Calculated properties

Crystal	Case	Theory	Result
third transition state in the aqueous cleavage of the Si-Si bond of Si(OH)F2-SiH3 (a cluster model of silicon) by HF2⁻	3 further explicit waters, etchant at 1 mol/L, associative path; at this point: Si-Si breaks	ωB97M-V/SMD//B3LYP-D4	Wiberg bond order (WBO) of the silicon–silicon bond to the leaving group 0.12; partial charge on the central Si from IAO population analysis 2.03 e; q_IAO(leaving Si) -0.27 e
first intermediate in the aqueous cleavage of the Si-Si bond of SiH2(OH)-SiH3 (a cluster model of silicon) by HF	3 further explicit waters, etchant at 1 mol/L, associative path; at this point: adduct	ωB97M-V/SMD//B3LYP-D4	Wiberg bond order (WBO) of the silicon–silicon bond to the leaving group 0.94; partial charge on the central Si from IAO population analysis 0.91 e; q_IAO(leaving Si) 0.30 e; WBI of the newly formed Si–F bond 0.34
second transition state in the aqueous cleavage of the Si-Si bond of SiH(OSiH3)2-SiH3 (a cluster model of silicon's native oxide) by OH⁻	3 further explicit waters, etchant at 1 mol/L, associative path; at this point: Si-Si breaks	ωB97M-V/SMD//B3LYP-D4	Wiberg bond order (WBO) of the silicon–silicon bond to the leaving group 0.36; partial charge on the central Si from IAO population analysis 1.53 e; q_IAO(leaving Si) -0.17 e
intermediate in the aqueous oxidation of the Si-Si bond of Si(OH)3-SiH3 (a cluster model of silicon) by peracetic acid with HF	3 further explicit waters, etchant at 1 mol/L, its parts already together, multistep oxidation; at this point: adduct	ωB97M-V/SMD//B3LYP-D4	Wiberg bond order (WBO) of the silicon–silicon bond to the leaving group 0.87; partial charge on the central Si from IAO population analysis 1.53 e; q_IAO(leaving Si) 0.25 e
second transition state in the aqueous cleavage of the Si-Si bond of Si(OH)3-SiH3 (a cluster model of silicon) by F⁻	1 further explicit water, etchant at 1 mol/L, associative path; at this point: Si-Si breaks and H transfer	ωB97M-V/SMD//B3LYP-D4	Wiberg bond order (WBO) of the silicon–silicon bond to the leaving group 0.20; partial charge on the central Si from IAO population analysis 1.93 e; q_IAO(leaving Si) -0.28 e
intermediate in the aqueous oxidation of the Si-Si bond of Si(OH)-Si at a corner of a ten-atom cage cut from silicon and capped with H, as on a (111) face (a cluster model of silicon) by peracetic acid	3 further explicit waters, etchant at 1 mol/L, multistep oxidation; at this point: adduct	ωB97M-V/SMD//B3LYP-D4	Wiberg bond order (WBO) of the silicon–silicon bond to the leaving group 0.78; partial charge on the central Si from IAO population analysis 0.72 e; q_IAO(leaving Si) 0.03 e
first intermediate in the aqueous cleavage of the Si-Si bond of Si(OH)3-SiH3 (a cluster model of silicon) by HO2⁻ (keeping its O-O bond)	3 further explicit waters, etchant at 1 mol/L, associative path; at this point: adduct	ωB97M-V/SMD//B3LYP-D4	Wiberg bond order (WBO) of the silicon–silicon bond to the leaving group 0.82; partial charge on the central Si from IAO population analysis 1.53 e; q_IAO(leaving Si) 0.25 e
first intermediate in the aqueous oxidation of the Si-Si bond of Si(SiH3)(OH)2-SiH3 (a cluster model of silicon) by H2O2	3 further explicit waters, etchant at 1 mol/L, multistep oxidation; at this point: adduct	ωB97M-V/SMD//B3LYP-D4	Wiberg bond order (WBO) of the silicon–silicon bond to the leaving group 0.88; partial charge on the central Si from IAO population analysis 1.10 e; q_IAO(leaving Si) 0.28 e
the second transition state in the aqueous cleavage of the Si-Si bond of SiF3-SiH3 (a cluster model of silicon) by OH⁻	3 further explicit waters, etchant at 1 mol/L, associative path; at this point: 2 H transfers	ωB97M-V/SMD//B3LYP-D4	Wiberg bond order (WBO) of the silicon–silicon bond to the leaving group 0.90; partial charge on the central Si from IAO population analysis 1.65 e; q_IAO(leaving Si) 0.29 e
the second transition state in the aqueous cleavage of the Si-Si bond of SiHF2-SiH3 (a cluster model of silicon) by water	3 further explicit waters, in pure water, associative path; at this point: Si-Si breaks and 3 H transfers	ωB97M-V/SMD//B3LYP-D4	Wiberg bond order (WBO) of the silicon–silicon bond to the leaving group 0.26; partial charge on the central Si from IAO population analysis 1.70 e; q_IAO(leaving Si) -0.23 e
first intermediate in the aqueous cleavage of the Si-Si bond of Si(SiH3)2(OH)-SiH3 (a cluster model of silicon) by HF	6 further explicit waters, etchant at 1 mol/L, associative path; at this point: adduct	ωB97M-V/SMD//B3LYP-D4	Wiberg bond order (WBO) of the silicon–silicon bond to the leaving group 0.84; partial charge on the central Si from IAO population analysis 0.69 e; q_IAO(leaving Si) 0.20 e; WBI of the newly formed Si–F bond 0.28
the intermediate in the aqueous oxidation of the Si-Si bond of Si(OH)F2-SiH3 (a cluster model of silicon) by HO2⁻	3 further explicit waters, etchant at 1 mol/L, multistep oxidation; at this point: adduct	ωB97M-V/SMD//B3LYP-D4	Wiberg bond order (WBO) of the silicon–silicon bond to the leaving group 0.84; partial charge on the central Si from IAO population analysis 1.61 e; q_IAO(leaving Si) 0.26 e
first intermediate in the aqueous cleavage of the Si-Si bond of Si(OH)-Si under the dimer of a nine-atom cage cut from Si(100) and capped with H (a cluster model of silicon) by F⁻	3 further explicit waters, etchant at 1 mol/L, associative path; at this point: adduct	ωB97M-V/SMD//B3LYP-D4	Wiberg bond order (WBO) of the silicon–silicon bond to the leaving group 0.78; partial charge on the central Si from IAO population analysis 0.81 e; q_IAO(leaving Si) 0.05 e; WBI of the newly formed Si–F bond 0.34
intermediate in the aqueous oxidation of the Si-Si bond of Si(SiH3)(CH3)(OH)-SiH3 (a cluster model of silicon with carbon) by H2O2	3 further explicit waters, etchant at 1 mol/L, multistep oxidation; at this point: adduct	ωB97M-V/SMD//B3LYP-D4	Wiberg bond order (WBO) of the silicon–silicon bond to the leaving group 0.85; partial charge on the central Si from IAO population analysis 1.05 e; q_IAO(leaving Si) 0.27 e
second transition state in the aqueous oxidation of the Si-Si bond of Si(OSiH3)(SiH3)(OH)-SiH3 (a cluster model of silicon with oxygen) by H2O2	3 further explicit waters, etchant at 1 mol/L, multistep oxidation; at this point: Si-O forms, Si-Si breaks, O-O breaks and 3 H transfers	ωB97M-V/SMD//B3LYP-D4	Wiberg bond order (WBO) of the silicon–silicon bond to the leaving group 0.67; partial charge on the central Si from IAO population analysis 1.19 e; q_IAO(leaving Si) 0.27 e
first transition state in the aqueous oxidation of the Si-Si bond of SiHF-Si on an edge of a ten-atom cage cut from silicon and capped with H, as on a (100) face (a cluster model of silicon) by peracetic acid	3 further explicit waters, etchant at 1 mol/L, multistep oxidation; at this point: Si-O forms and H transfer	ωB97M-V/SMD//B3LYP-D4	Wiberg bond order (WBO) of the silicon–silicon bond to the leaving group 0.94; partial charge on the central Si from IAO population analysis 0.77 e; q_IAO(leaving Si) 0.00 e; Si-O WBO (bond being formed) 0.23